First-principles data

Compound & Space group & Method & Occupation n_3p per P atom & Centre of gravity of the occupied P 3p states with respect to the Fermi energy [eV] \\
\hline
Mn4ZnC2P & No. 187 & r2SCAN & 3.7 & -5.04 \\